| formula | symmetry | method | excess enthalpy over a mechanical mixture of Pm LaAlSe₂ and Pm LaAlS₂ [meV per atom] |
|---|---|---|---|
| LaAlSeS | Pm | RPA@r²SCAN | 32.29 |